Simulation summary

Task: estimate the DFT-r2SCAN result for SrMn2As2 (space group I4/mmm).
Answer: total magnetic moment per atom 0.00 μB/atom

Q: What does DFT-r2SCAN give for In2N (space group P4/nmm)?
A: The total magnetic moment per atom is 0.00 μB/atom.

Q: What does DFT-r2SCAN give for InHf3N5 (space group P-1)?
A: The total magnetic moment per atom is 0.00 μB/atom.

Task: estimate the DFT-r2SCAN result for Ni6Pd8In (space group P-3) (remark: the magnetic order is undecided).
Answer: total magnetic moment per atom 0.35 μB/atom

Q: What does DFT-HSE06 give for tetragonal SrCuO2?
A: The total magnetic moment per atom is 0.00 μB/atom.

Task: estimate the HSE06+D3 result for CoSnF7 (space group P-1).
Answer: total magnetic moment per atom 0.00 μB/atom

Q: What does DFT-r2SCAN give for YInW2N6 (space group Pbca)?
A: The total magnetic moment per atom is 0.00 μB/atom.

Task: estimate the r2SCAN+D4 result for Bi2Sb2Se3 (space group R-3m).
Answer: total magnetic moment per atom 0.00 μB/atom

Q: What does DFT-r2SCAN give for MoS3 (space group P-1)?
A: The total magnetic moment per atom is 0.00 μB/atom.

Q: What does DFT-HSE06 give for KTcPO5 (space group C2)?
A: The total magnetic moment per atom is 0.00 μB/atom.

Task: estimate the DFT-r2SCAN result for Zr3Mo2Co2Si2 (space group P21).
Answer: total magnetic moment per atom 0.00 μB/atom

Q: What does r2SCAN+rVV10 give for Ag5SbPON (space group P-1)?
A: The total magnetic moment per atom is 0.00 μB/atom.

Task: estimate the DFT-r2SCAN result for NaZr2TiSe6 (space group P-31m).
Answer: total magnetic moment per atom 0.00 μB/atom

Task: estimate the DFT-r2SCAN result for Ti3RuC (space group P4/mmm).
Answer: total magnetic moment per atom 0.00 μB/atom

Q: What does r2SCAN+rVV10 give for SiSO4 (space group P1)?
A: The total magnetic moment per atom is 0.00 μB/atom.

Q: What does DFT-r2SCAN give for WTcO4 (space group I4_1md) (remark: the magnetic order is undecided)?
A: The total magnetic moment per atom is 0.17 μB/atom.